## Co8 Nb1 Ta1 Ti2 (space group P3m1, trigonal)
PET-OMat-S (machine-learned potential) results
E_f: -0.25 eV atom⁻¹